{"formula": "amorphous phase of GeSe2", "case": "reaction Se-Se + H2S → Se-SH + H-Se of one molecule with one Se-Se bond, at one 2.36 Å bond picked as typical, with the attacked Se bonded to 1 Se and 1 Ge, and the leaving Se to 1 Ge and 1 Se at an angle of 98° to the bond, at the transition state", "xc": "r2SCAN+rVV10", "remark": "a learned potential made the glass; other bonds change too; the highest of 2 saddles", "Bader effective charge of the Se being attacked [e]": 0.18, "Bader effective charge of the departing Se atom [e]": -0.14, "partial charge (Bader) on the molecule's S [e]": -0.12, "net atomic charge of the transferred H from Bader analysis [e]": -0.04}